DFT results

At the DFT-r2SCAN level, Zn<sub>3</sub>Se<sub>2</sub>S (space group Cc, no. 9) shows a calculated band gap of 2.10 eV.
At the DFT-r2SCAN level, YbCu (space group Pnma) shows a calculated band gap of 0.00 eV.
At the DFT-HSE06 level, a random substitutional alloy of Bi<sub>0.5</sub>Tb<sub>1.5</sub>S<sub>3</sub> (space group Pnma, no. 62) (remark: 4f levels left out) shows a calculated band gap of 1.96 eV.
At the DFT-HSE06 level, a random substitutional alloy of MgVCrO<sub>4</sub> (space group I4<sub>1</sub>/a, no. 88) shows a calculated band gap of 2.91 eV.
According to DFT-HSE06, a random substitutional alloy of Zr<sub>0.95</sub>Ti<sub>0.05</sub>O<sub>2</sub> (space group P2<sub>1</sub>/c, no. 14) has a calculated band gap of 4.63 eV.
According to DFT-HSE06, a random substitutional alloy of Sc<sub>0.25</sub>Dy<sub>0.75</sub>AlO<sub>3</sub> (space group Pnma, no. 62) (remark: 4f levels left out) has a calculated band gap of 6.56 eV.
According to DFT-HSE06, a random substitutional alloy of Ga<sub>0.1</sub>Sc<sub>0.9</sub>TaO<sub>4</sub> (space group P2/c, no. 13) has a calculated band gap of 5.68 eV.
According to DFT-HSE06, a random substitutional alloy of In<sub>0.945</sub>Sb<sub>0.055</sub>P (space group F-43m, no. 216) has a calculated band gap of 0.71 eV.
At the DFT-HSE06 level, a random substitutional alloy of SrSi<sub>0.5</sub>Ge<sub>0.5</sub>O<sub>3</sub> (space group C2/c, no. 15) shows a calculated band gap of 5.63 eV.
According to DFT-HSE06, a random substitutional alloy of Fe<sub>0.5</sub>Ti<sub>1.5</sub>O<sub>3</sub> (space group R-3c, no. 167) has a calculated band gap of 1.56 eV.
According to DFT-r2SCAN, sillenite Bi<sub>12</sub>TiO<sub>20</sub> has a calculated band gap of 2.86 eV. In experiments on it, the band gap is 3.1 eV (sillenite, single crystal).
According to DFT-HSE06, a random substitutional alloy of Gd<sub>1.5</sub>La<sub>0.5</sub>CuO<sub>4</sub> (space group I4/mmm, no. 139) has a calculated band gap of 2.50 eV.
At the r2SCAN+rVV10 level, ScPu<sub>2</sub>Br<sub>6</sub> (space group C2/m, no. 12) shows a calculated band gap of 0.11 eV.
According to r2SCAN+rVV10, AgMg<sub>2</sub>InSe<sub>4</sub> (space group I-42m, no. 121) has a calculated band gap of 1.69 eV.
At the DFT-HSE06 level, a random alloy of La1.5Bi0.5Sn2O7 (space group Fd-3m) shows a calculated band gap of 4.30 eV.
At the DFT-HSE06 level, a random alloy of WS0.222Se1.778 (space group P63/mmc) shows a calculated band gap of 1.51 eV.